Simulation summary

According to r2SCAN, Hf5Co2Pt [Fmmm] has a unit cell dimension a of 9.035 Å, a b lattice parameter of 9.676 Å and a c-axis length of 13.15 Å.
According to r2SCAN, a Nb(Ta) center (8-fold site) in Ta3Ru4Al [R-3m] (1 out of 12) has a unit cell dimension a of 4.384 Å, a c-axis length of 21.77 Å, an average bond length at the dopant site (8 nearest neighbors) of 2.743 Å and a change in average atomic volume of 0.053 %.